When Sn3PbO4 (I4mm) is calculated with revPBE+D3(BJ) (remark: doubtful: it includes the strain energy of another functional's geometry), the energy of mixing from PbO and SnO in the P4/nmm structure is -10.14 meV/atom.